B4 zinc monoxide, diffusion of Zn-site Li via Zn vacancies, path: the lowest for long-range travel within one plane, charge -3 / DFT (PBEsol) (remark: the pair may not be bound; a rival form or path lies close; not checked against measurements) / activation volume for migration (positive when the barrier increases with pressure) -4.5 Å3 / dE_m/dε for in-plane biaxial strain, (001) plane (ε > 0 in tension) 61 meV/% / (∂Em/∂ε)_min over orientations, uniaxial stress along [100], tension positive -18 meV/% / maximum strain derivative of the migration barrier over orientations, uniaxial stress along [100] (tensile strain positive) 66 meV/%
wurtzite aluminium nitride, diffusion of N-site P via N vacancies, path: the lowest for long-range travel within one plane, charge +1 / DFT (r2SCAN) (remark: a rival form or path lies close; not checked against measurements) / activation volume for migration (positive when the barrier increases with pressure) 4.7 Å3 / dE_m/dε for in-plane biaxial strain, (001) plane (ε > 0 in tension) -21 meV/% / (∂Em/∂ε)_min over orientations, uniaxial stress along [100], tension positive -47 meV/% / maximum strain derivative of the migration barrier over orientations, uniaxial stress along [100] (tensile strain positive) 53 meV/%
β-gallium sesquioxide (C2/m, No. 12), S hopping between interstitial positions, path: the lowest for long-range travel along one line, charge +2 / hybrid DFT (HSE06) (remark: a rival form or path lies close; not checked against measurements) / activation volume for migration (positive when the barrier increases with pressure) -4.3 Å3 / dE_m/dε for in-plane biaxial strain, (001) plane (ε > 0 in tension) 166 meV/% / strain sensitivity of the diffusion (migration) barrier, ∂Em/∂ε, uniaxial stress along [100], tension positive 67 meV/%
hexagonal close-packed titanium, Ti vacancy diffusion, path: a nearest-neighbour hop in the basal plane / DFT (PBEsol) (remark: this method missed its lab check) / activation volume for migration (positive when the barrier increases with pressure) -1.8 Å3 / dE_m/dε for in-plane biaxial strain, (001) plane (ε > 0 in tension) 16 meV/% / (∂Em/∂ε)_min over orientations, uniaxial stress along [100], tension positive -52 meV/% / maximum strain derivative of the migration barrier over orientations, uniaxial stress along [100] (tensile strain positive) 77 meV/%
ordered Hf0.5Zr0.5O2 (Pc, No. 7), In hopping between interstitial positions, an ordered alloy, path: the lowest for long-range travel along one line, charge +1 / hybrid DFT (HSE06) (remark: a rival form or path lies close; not checked against measurements) / activation volume for migration (positive when the barrier increases with pressure) 5.2 Å3 / dE_m/dε for in-plane biaxial strain, (001) plane (ε > 0 in tension) -170 meV/% / strain sensitivity of the diffusion (migration) barrier, ∂Em/∂ε, uniaxial stress along [100], tension positive -147 meV/%
o-hafnium(IV) oxide (Pca2_1, No. 29), diffusion of O-site N via O vacancies, path: the lowest for long-range travel along one line, charge +1 / DFT (r2SCAN) (remark: a rival form or path lies close; not checked against measurements) / activation volume for migration (positive when the barrier increases with pressure) 1.7 Å3 / dE_m/dε for in-plane biaxial strain, (001) plane (ε > 0 in tension) -268 meV/% / strain sensitivity of the diffusion (migration) barrier, ∂Em/∂ε, uniaxial stress along [100], tension positive -71 meV/%
zinc-blende gallium monoarsenide (F-43m, No. 216), B hopping between interstitial positions, path: the lowest for long-range travel, charge -1 / hybrid DFT (HSE06) (remark: a rival form or path lies close; the same calculation in r2SCAN missed its lab check) / activation volume for migration (positive when the barrier increases with pressure) 2.2 Å3 / rate of change of the diffusion barrier with equibiaxial tensile strain in the (001) plane, lowest value over orientations -38 meV/% / strain derivative of the migration barrier for biaxial strain in the (001) plane (tensile positive), maximum over orientations 29 meV/% / (∂Em/∂ε)_min over orientations, uniaxial stress along [110], tension positive -34 meV/% / maximum strain derivative of the migration barrier over orientations, uniaxial stress along [110] (tensile strain positive) 23 meV/%
hcp Co (P63/mmc), Mn migration by the vacancy mechanism, path: the lowest for long-range travel, on Co's site, paired with a vacancy of Co / DFT (PBEsol) (remark: a rival form or path lies close; a doubtful electronic state; the same calculation in RPBE missed its lab check) / activation volume for migration (positive when the barrier increases with pressure) 3.7 Å3 / dE_m/dε for in-plane biaxial strain, (001) plane (ε > 0 in tension) -39 meV/% / (∂Em/∂ε)_min over orientations, uniaxial stress along [100], tension positive -43 meV/% / maximum strain derivative of the migration barrier over orientations, uniaxial stress along [100] (tensile strain positive) 50 meV/%